Calculated properties

W10CuAg (#71)
functional: OFR2
remark: doubtful: it includes the strain energy of another functional's geometry
energy of mixing from W5Ag and W5Cu in the Cmmm structure: -0.022 meV/atom